{"formula": "orthorhombic Sr2BeAs2", "sg": "Ibam", "xc": "r²SCAN+rVV10", "E_f [eV per atom]": -1.12}
{"formula": "KSr5Mn6O18", "sg": "P63/mcm", "xc": "r2SCAN meta-GGA", "E_f [eV per atom]": -2.48}
{"formula": "rhombohedral Lu7Zr8N16", "sg": "R-3m", "xc": "GGA-PBEsol", "E_f [eV per atom]": -1.86}
{"formula": "Ag2TiS3", "sg": "P3", "xc": "r²SCAN+rVV10", "E_f [eV per atom]": -0.77}
{"formula": "orthorhombic YIrWO6", "sg": "Pna2_1", "xc": "r2SCAN meta-GGA", "E_f [eV per atom]": -2.35}
{"formula": "monoclinic Li7AlNb2O10", "sg": "P2/c", "xc": "r2SCAN meta-GGA", "E_f [eV per atom]": -2.65}
{"formula": "orthorhombic Mg3(SO4)2(SeO4)", "sg": "Pnma", "xc": "r2SCAN meta-GGA", "E_f [eV per atom]": -1.93}
{"formula": "PbSn3O8", "sg": "Cmmm", "xc": "r2SCAN meta-GGA", "E_f [eV per atom]": -1.63}
{"formula": "rhombohedral InZr4N5", "sg": "R-3m", "xc": "r2SCAN meta-GGA", "E_f [eV per atom]": -1.59}
{"formula": "CaLu5Sc5SiO18", "sg": "Cm", "xc": "r²SCAN0", "E_f [eV per atom]": -3.73}
{"formula": "tetragonal TbYSb2", "sg": "P4/mmm", "xc": "r2SCAN meta-GGA", "E_f [eV per atom]": -1.40}
{"formula": "InGaAs2", "sg": "Pmn21", "xc": "r²SCAN+rVV10", "E_f [eV per atom]": -0.39}
{"formula": "cubic ThCu4Au", "sg": "F-43m", "xc": "r2SCAN meta-GGA", "E_f [eV per atom]": -0.30}
{"formula": "triclinic NaGdCd10O8S4", "sg": "P1", "xc": "r2SCAN meta-GGA", "E_f [eV per atom]": -1.26}
{"formula": "tetragonal MnTcO5", "sg": "I-4", "xc": "r2SCAN meta-GGA", "E_f [eV per atom]": -1.64}
{"formula": "trigonal Cs2Mg2PtTiSb2O12", "sg": "P312", "xc": "r2SCAN meta-GGA", "E_f [eV per atom]": -2.08}
{"formula": "orthorhombic BaRuO3", "sg": "Cmcm", "xc": "r2SCAN meta-GGA", "E_f [eV per atom]": -1.77}
{"formula": "CsSi", "sg": "C2/c", "xc": "r²SCAN+rVV10", "E_f [eV per atom]": -0.18}
{"formula": "Ge2SeS", "sg": "P21/m", "xc": "r²SCAN+rVV10", "E_f [eV per atom]": -0.24}
{"formula": "trigonal TiO2", "sg": "P-3m1", "experiment": "TiO2 (phase not stated): formation enthalpy -939.7 kJ/mol (298.15 K)", "xc": "r2SCAN meta-GGA", "E_f [eV per atom]": -3.15}
{"formula": "orthorhombic Hf3NiPt2Sn3", "sg": "Imm2", "xc": "r2SCAN meta-GGA", "E_f [eV per atom]": -0.94}
{"formula": "tetragonal MnFeAs", "xc": "r2SCAN meta-GGA", "E_f [eV per atom]": -0.29}
{"formula": "Cu14MgO16", "sg": "P1", "xc": "r²SCAN+U+rVV10", "E_f [eV per atom]": -0.88}
{"formula": "monoclinic MnAl7Nb8O31F", "sg": "Cm", "xc": "r2SCAN meta-GGA", "E_f [eV per atom]": -3.03}